Simulation summary

Compound	Space group	Case	Theory	Remark	Substitutional energy [eV]
antimony selenide	P2₁/m	bromine replacing selenium (site 3 of 3), 1-in-24 replacement	WC	doubtful: it includes the strain energy of another functional's geometry	0.1
Ru2NiAg	Cmmm	In substituting for Ru, 1 in 18	r2SCAN meta-GGA	-	-1.3
Zr2TiSnS8	P2/m	Te substituting for S (site 2 of 4), 1 in 16	DFT-LDA	-	1.3
Hg2 S5 Se1 Zn4	P3m1	indium replacing mercury (site 1 of 2), 1-in-6 replacement	GGA-PBEsol	doubtful	0.0
lithium niobite (LiNbO₂)	-	antimony replacing lithium, 1-in-8 replacement	DFT-LDA	doubtful: it includes the strain energy of another functional's geometry	8.3
six-layer hexagonal barium ruthenate	-	selenium replacing oxygen (site 2 of 2), 1-in-18 replacement	SevenNet-0 (machine-learned potential)	-	2.9
ScAlO3 perovskite	Pnma	Rh substituting for Sc, 1 in 8	DFT-LDA	doubtful: it includes the strain energy of another functional's geometry	8.6
PbB2Se4	I422	P substituting for Se, 1 in 16	SevenNet-0 (machine-learned potential)	-	0.4
Cu4 La1 Pt1	P6̄m2	nickel replacing platinum, 1-in-6 replacement	HSE06 hybrid DFT	-	1.5
tantalum disilicide	P3₁12	sodium replacing silicon, 1-in-18 replacement	HSE06 hybrid DFT	doubtful: it includes the strain energy of another functional's geometry	3.3
Cs1 I4 In2 Tl1	P2/m	potassium replacing cesium, 1-in-4 replacement	r2SCAN meta-GGA	-	0.0
Ni3Ti-type TiPt₃	-	silver replacing titanium (site 1 of 2), 1-in-8 replacement	PET-MAD-S 1.6 (machine-learned potential)	-	3.7